## TaWSe3Te (space group P3m1), shear strain of +3% between the [0001] and [1-100] directions
HISS results
density of states N(E) averaged over approximately EF ± 0.2 eV: 0.377 states/eV per atom

## Nb3Au (space group Pm-3n)
LDA results
density of states N(E) averaged over approximately EF ± 0.2 eV: 1.379 states/eV per atom

## V3Nb3Pt2 (space group R32), constrained to the Ta3Nb3Pt2 lattice
r2SCAN results
density of states N(E) averaged over approximately EF ± 0.2 eV: 0.958 states/eV per atom
spin polarization near EF: 42.00 %
largest atomic spin magnetic moment: 1.200 Bohr magnetons

## BiPTe (space group C2/m), under 1 GPa
PBEsol+D3(BJ) results
density of states N(E) averaged over approximately EF ± 0.2 eV: 0.506 states/eV per atom

## Al4N2PSb (space group Pm), uniaxial ε_[001] = +1.5%, ε⊥ = 0
LDA results
density of states N(E) averaged over approximately EF ± 0.2 eV: 0.121 states/eV per atom
energy difference ΔE with respect to the unstrained lattice: 1.946 meV atom⁻¹
uniaxial stress σ (positive in tension): 2.504 GPa

## MoSnS2Se2 (space group Pm)
r²SCAN+rVV10 results
density of states N(E) averaged over approximately EF ± 0.2 eV: 0.292 states/eV per atom

## Pd2CuAl3 (space group P-3m1)
r2SCAN results
density of states N(E) averaged over approximately EF ± 0.2 eV: 0.205 states/eV per atom

## MgSrCu2 (space group P63/mmc)
optB88-vdW results
density of states N(E) averaged over approximately EF ± 0.2 eV: 0.458 states/eV per atom

## CuNi2Al3 (space group P4/mmm)
MS-PBEl results
density of states N(E) averaged over approximately EF ± 0.2 eV: 0.314 states/eV per atom

## ScNb2Si2 (space group P4/mbm)
PBEsol results
density of states N(E) averaged over approximately EF ± 0.2 eV: 0.458 states/eV per atom
VRH shear modulus G: 120.5 GPa
Hill-averaged Young's modulus: 291.8 GPa
elastic tensor component C11: 328.4 GPa
elastic tensor component C12: 72.18 GPa
elastic tensor component C13: 104.3 GPa

## Ta2WTi2C5 (space group P3m1), constrained to the Ta2WMo2C5 lattice
optB88-vdW results
density of states N(E) averaged over approximately EF ± 0.2 eV: 0.599 states/eV per atom

## Mn2N (space group P63/mmc), +2.4% biaxial strain parallel to (0001)
HSE06 results
density of states N(E) averaged over approximately EF ± 0.2 eV: 0.468 states/eV per atom
energy difference ΔE with respect to the unstrained lattice: 21.16 meV atom⁻¹
mean biaxial stress (tension positive): 15.06 GPa

## RhTeS2 (space group C2/m), (001) plane strained biaxially by +2.4%, remaining dimensions unchanged
HSE06 results
density of states N(E) averaged over approximately EF ± 0.2 eV: 0.268 states/eV per atom
average Fermi velocity: 6.674 10⁵ m/s

## IrPtCu2Al4 (space group Cmm2)
r²SCAN+SOC results
density of states N(E) averaged over approximately EF ± 0.2 eV: 0.262 states/eV per atom

## In2C3 (space group C2/m)
optPBE-vdW results
density of states N(E) averaged over approximately EF ± 0.2 eV: 0.130 states/eV per atom

## Ta3Ir5 (space group Amm2)
LDA results
density of states N(E) averaged over approximately EF ± 0.2 eV: 0.572 states/eV per atom

## TiTaAl2 (space group Cmmm)
HSE06 results
density of states N(E) averaged over approximately EF ± 0.2 eV: 0.459 states/eV per atom
average Fermi velocity: 5.394 10⁵ m/s

## VAu7 (space group Fm-3m)
HSE06 results
density of states N(E) averaged over approximately EF ± 0.2 eV: 0.316 states/eV per atom
spin polarization near EF: -1.72 %
largest atomic spin magnetic moment: 2.666 Bohr magnetons

## orthorhombic Cu2GeSe3 (space group Imm2), (010) plane strained biaxially by +1%, remaining dimensions unchanged
r2SCAN results
density of states N(E) averaged over approximately EF ± 0.2 eV: 0.141 states/eV per atom
energy difference ΔE with respect to the unstrained lattice: 2.099 meV atom⁻¹
mean biaxial stress (tension positive): 1.516 GPa

## Y2PtAg (space group Amm2)
LDA results
density of states N(E) averaged over approximately EF ± 0.2 eV: 0.646 states/eV per atom
average Fermi velocity: 4.245 10⁵ m/s

## Pd2AuZn3 (space group P4/mmm)
optB88-vdW results
density of states N(E) averaged over approximately EF ± 0.2 eV: 0.278 states/eV per atom

## L12 ScIr3 (space group Pm-3m)
LDA results
density of states N(E) averaged over approximately EF ± 0.2 eV: 0.995 states/eV per atom
average Fermi velocity: 4.184 10⁵ m/s

## TiCoAuGa (space group I-4m2), under 4 GPa
PBEsol+SOC results
density of states N(E) averaged over approximately EF ± 0.2 eV: 0.403 states/eV per atom
largest atomic spin magnetic moment: 0.963 Bohr magnetons
maximum absolute m_orb over all atomic sites: 0.027 Bohr magnetons

## Ta2WNi (space group P4/mmm)
PBEsol results
density of states N(E) averaged over approximately EF ± 0.2 eV: 0.940 states/eV per atom
average Fermi velocity: 3.243 10⁵ m/s

## TiTaS3Se (space group P3m1), constrained to the HfTaS3Se lattice
r2SCAN results
density of states N(E) averaged over approximately EF ± 0.2 eV: 0.448 states/eV per atom

## Hf4SiC2As (space group P-6m2)
PBEsol results
density of states N(E) averaged over approximately EF ± 0.2 eV: 0.335 states/eV per atom
VRH shear modulus G: 114.0 GPa
Hill-averaged Young's modulus: 281.1 GPa
elastic tensor component C11: 293.5 GPa
elastic tensor component C12: 86.38 GPa
elastic tensor component C13: 128.3 GPa

## Zr2NbIr2 (space group Immm)
LDA results
remark: doubtful: the average over energy may be far from the value at the Fermi level itself, and can even change the other way
density of states N(E) averaged over approximately EF ± 0.2 eV: 0.903 states/eV per atom

## Ti4CN3 (space group Cmmm)
LDA+SOC results
density of states N(E) averaged over approximately EF ± 0.2 eV: 0.373 states/eV per atom

## MgRh2Ga (space group Fm-3m), on the lattice of MgRh2Si
N12 results
density of states N(E) averaged over approximately EF ± 0.2 eV: 0.280 states/eV per atom
average Fermi velocity: 7.893 10⁵ m/s

## V3Nb (space group P4/mmm), constrained to the V3W lattice
HISS+SOC results
density of states N(E) averaged over approximately EF ± 0.2 eV: 1.190 states/eV per atom
average Fermi velocity: 4.701 10⁵ m/s

## VAgAl2 (space group P4/mmm)
AM05 results
density of states N(E) averaged over approximately EF ± 0.2 eV: 0.406 states/eV per atom

## La3YBi4 (space group Cmmm)
HSE06 results
density of states N(E) averaged over approximately EF ± 0.2 eV: 0.084 states/eV per atom